- Nb2WAl [P4/mmm]: HSE06 density of states within about 0.4 eV of the Fermi level 0.520 states/eV per atom, highest zone-centre vibration of the computed cell 330.7 cm⁻¹
- HfCo2ZnGe2 [P-3m1]: MACE-MPA-0 (machine-learned potential) bulk modulus 140 GPa